Calculated properties

Formula	Symmetry	System	Functional	Remark	Substitutional energy [eV]
ordered Ge$_{1.5}$Si$_{1.5}$N$_{4}$	P$\bar{6}$	sulfur on the nitrogen site (next to 3 Ge), 1 in 16	DFT (PBEsol)	-	3.53
GeSi$_{2}$N$_{4}$	R3m	carbon on the nitrogen site (site 3 of 4), 1 in 16	DFT (PBE)	doubtful	3.42
ordered Ge$_{0.5}$Si$_{0.5}$O$_{2}$	I4$_{1}$md	gallium on the germanium site, 1 in 6	DFT (PBE)	doubtful: it includes the strain energy of another functional's geometry	0.66
Mo$_{3}$Si (trimolybdenum silicide)	Fm$\bar{3}$m	aluminum on the silicon site, 1 in 8	PET-MAD-S 1.6 (machine-learned potential)	-	-0.20
ordered CdSe$_{0.5}$Te$_{0.5}$	P3m1	antimony on the tellurium site, 1 in 9	PBE+D3(BJ)	doubtful: it includes the strain energy of another functional's geometry	1.58
ordered Cd$_{0.4}$Zn$_{0.6}$O	Cm	chlorine on the oxygen site (site 2 of 5), 1 in 15	MACE-MPA-0+D3(BJ) (machine-learned potential)	-	0.97
HgZnS2	P3m1	Cd substituting for Hg, 1 in 9	PBE+D3(BJ)	doubtful: it includes the strain energy of another functional's geometry	-1.04
ThGeSe	I4/mmm	indium on the germanium site, 1 in 10	r2SCAN meta-GGA	doubtful	0.80
ordered Sn$_{0.5}$Ge$_{0.5}$	R$\bar{3}$m	antimony on the tin site, 1 in 14	optB88-vdW	doubtful: it includes the strain energy of another functional's geometry	0.13
CaF2-type nickel disilicide	-	palladium on the nickel site, 1 in 8	DFT (PBE)	-	0.72
Mo$_{4}$Ta	I4/m	titanium on the tantalum site, 1 in 5	MACE-MPA-0 (machine-learned potential)	-	-0.19
MoNbN$_{2}$	P$\bar{6}$m2	tungsten on the niobium site, 1 in 8	r2SCAN meta-GGA	-	1.93